First-principles data

Formula & Space group & Case & Theory & Remark & Result \\
\hline
Zn6SeSTe4 & P3 & - & DFT (PBE) & - & harmonic mean of the directional hole effective masses 0.224 m0 \\
LaSO & Cmce & +1.5% uniaxial strain along [100], other dimensions held & DFT (PBE) & doubtful & harmonic mean of the directional hole effective masses 0.862 m0 \\
W$_2$MoS$_6$ & - & 2D sheet, biaxially strained in plane by +1% & GFN1-xTB (tight binding) & - & harmonic mean of the directional hole effective masses 1.038 m0; strain energy 2.372 meV atom⁻¹; mean in-plane 2D stress (positive = tensile) 1.233 N/m \\
BiFe2AlO6 & R3 & - & DFT (r2SCAN) & - & harmonic mean of the directional hole effective masses 1.382 m0; largest atomic spin magnetic moment 3.969 μB \\
TaVO$_5$ & P2$_1$/m & uniaxially strained by +1% along [100] & DFT (PBEsol) & - & harmonic mean of the directional hole effective masses 2.432 m0; strain energy 0.647 meV atom⁻¹; axial stress under uniaxial loading (tensile positive) 1.822 GPa \\
Cd$_2$HgF$_6$ & P$\bar{3}$m1 & +3% (0001) biaxial strain & DFT (r2SCAN) & doubtful & harmonic mean of the directional hole effective masses 7.689 m0 \\
GeSi$_6$C$_7$ & R3m & under uniaxial strain of +1% in the [11$\bar{2}$0] direction, other dimensions fixed & DFT (PBE) & - & harmonic mean of the directional hole effective masses 0.597 m0; strain energy 1.538 meV atom⁻¹; axial stress under uniaxial loading (tensile positive) 4.548 GPa \\
In3V3N8 & Pm & +3.6% biaxial strain in the (001) plane, other dimensions held & DFT-LDA & - & harmonic mean of the directional hole effective masses 1.589 m0 \\
In$_2$GaAlS$_6$ & P$\bar{6}$m2 & - & DFT (PBEsol) & - & harmonic mean of the directional hole effective masses 0.801 m0; G$_{Hill}$ 30.07 GPa; Hill-averaged Young's modulus 80.48 GPa; second-order elastic constant C$_{11}$ 117.0 GPa; second-order elastic constant C$_{12}$ 82.75 GPa \\
demicheleite-(Br) (bismuth sulfide bromide) & Pnma & - & r2SCAN+D3(BJ) & - & harmonic mean of the directional hole effective masses 1.139 m0 \\
BaB$_2$S$_4$ & Cc & - & DFT (r2SCAN) & doubtful & harmonic mean of the directional hole effective masses 1.437 m0 \\
Ga$_2$Al$_2$AsP$_3$ & Fmm2 & uniaxially strained by +1% along [010] & PBEsol+D3(BJ) & - & harmonic mean of the directional hole effective masses 0.244 m0 \\
lutetium oxychloride & P4/nmm & - & r2SCAN+rVV10 & doubtful & harmonic mean of the directional hole effective masses 1.073 m0 \\
KLaTi$_2$O$_6$ & Pmm2 & - & DFT (PBEsol) & doubtful & harmonic mean of the directional hole effective masses 1.185 m0 \\
BiSbSTe2 & R3m & - & WC & - & harmonic mean of the directional hole effective masses 0.175 m0 \\
ZnInGaTe$_4$ & C2 & -1.5% (001) biaxial strain & DFT (r2SCAN) & - & harmonic mean of the directional hole effective masses 0.240 m0; strain energy 3.795 meV atom⁻¹; mean in-plane normal stress in the tension-positive convention -1.202 GPa \\
LiAgS & F$\bar{4}$3m & - & DFT (PBEsol) & - & harmonic mean of the directional hole effective masses 0.255 m0; G$_{Hill}$ 22.76 GPa; Hill-averaged Young's modulus 60.78 GPa; second-order elastic constant C$_{11}$ 89.60 GPa; second-order elastic constant C$_{12}$ 47.44 GPa \\
Ge$_5$SiN$_8$ & R$\bar{3}$m & uniaxially strained by -3.6% along [1$\bar{1}$00] & DFT (r2SCAN) & doubtful & harmonic mean of the directional hole effective masses 0.791 m0 \\
InAlP2 & P3m1 & - & DFT (PBE) & - & harmonic mean of the directional hole effective masses 0.273 m0 \\
Ga$_2$AlAs$_3$ & P3m1 & -0.75% (0001) biaxial strain & DFT (PBEsol) & - & harmonic mean of the directional hole effective masses 0.124 m0; strain energy 1.438 meV atom⁻¹; mean in-plane normal stress in the tension-positive convention -1.247 GPa \\
rutile stannic oxide & P4$_2$/mnm & - & DFT (PBEsol) & - & harmonic mean of the directional hole effective masses 1.390 m0 \\
CsNaSeO$_4$ & P$\bar{3}$m1 & - & AM05 & doubtful & harmonic mean of the directional hole effective masses 5.334 m0 \\
KNaNiF$_4$ & I4mm & - & DFT (PBEsol) & - & harmonic mean of the directional hole effective masses 1.241 m0; largest atomic spin magnetic moment 1.706 μB \\
LaYLu$_2$O$_6$ & Pm & - & DFT (r2SCAN) & - & harmonic mean of the directional hole effective masses 1.189 m0 \\